At the HSE06+D3(BJ) level, PdNb2Se5S (Cm, monoclinic) (remark: doubtful: it includes the strain energy of another functional's geometry) shows an energy of formation of -0.83 eV/atom. According to PET-OMat-S (machine-learned potential), Cd6NiPtAu4 (I4/mmm, tetragonal) has an energy of formation of -0.16 eV/atom. At the PET-MAD-S 1.6 (machine-learned potential) level, W3Si4 (I4/mmm, tetragonal) shows an energy of formation of -0.25 eV/atom. At the vdW-DF2 level, IrNi2AgO6 (R3) (remark: doubtful: it includes the strain energy of another functional's geometry) shows an energy of formation of -0.78 eV/atom. At the DFT-PBEsol level, La2Ir4InGa3 (P-4m2, tetragonal) shows an energy of formation of -0.63 eV/atom. At the DFT-PBEsol level, V2MoAl (Ama2) shows an energy of formation of -0.20 eV/atom. At the DFT-r2SCAN level, Pt2AuSn4 (R-3m) shows an energy of formation of -0.42 eV/atom. According to DFT-r2SCAN, GeSnC3 (Imm2) has an energy of formation of 1.07 eV/atom.